Compound; System; Method; Remark; Size of the quadrupole coupling C_Q of ¹¹⁵In (mean over the 6 sites where it's bonded to 5 O) [MHz]
amorphous phase of InGaZnO4 (3 K/ps quench); "metal with a share of the trapped electrons at interstitial H (charge -1; with two electrons trapped on metals)"; HSE06 on r²SCAN geometries; "such values missed their lab check, which had only other elements; a learned potential made the glass; some sites may ionize in a larger cell; some sites aren't minima in HSE06; most sites include a lasting rearrangement of the glass; most sites are probably less stable than at charge +1"; 245